formula	symmetry	functional	elastic constant C44 [GPa]	Poisson's ratio (Hill average)	longitudinal speed of sound in a polycrystal [km/s]	transverse speed of sound in a polycrystal [km/s]	elastic Debye temperature [K]	observed
Y3Ru2Pt	P4/mmm	PET-OMat-S (machine-learned potential)	34.94	0.336	4.262	2.118	259.7	-
CsIF	I4/mmm, #139	PET-MAD-S 1.6 (machine-learned potential)	3.56	0.337	2.457	1.218	125.1	-
HgZn₂S₃	R3m, #160	PET-OMat-S+D3(BJ) (machine-learned potential)	23.61	0.330	4.319	2.175	261.3	-
rhombohedral barium titanate	-	PET-OMAD-S (machine-learned potential)	40.22	0.297	5.541	2.977	423.3	BaTiO3 (P4mm): Poisson's ratio = 0.31 (ceramic, density 5.5 g/cm3), longitudinal speed of sound = 5.5 km/s (sample density 5.6 g/cm3), transverse speed of sound = 3.03 km/s (293 K, sample density 5.5 g/cm3)
ScAsSe	I4/mmm, #139	GGA-PBEsol	41.88	0.254	5.322	3.057	378.7	-
LaAgO	P4/nmm	vdW-DF	7.70	0.335	3.305	1.645	194.0	-
Mg₄ZrAg	P4/mmm, #123	MACE-MPA-0 (machine-learned potential)	47.38	0.328	4.504	2.280	275.7	-
BaMg₄Ga₂Pb	P4/mmm, #123	PET-OMAD-S (machine-learned potential)	31.82	0.228	3.905	2.317	259.0	-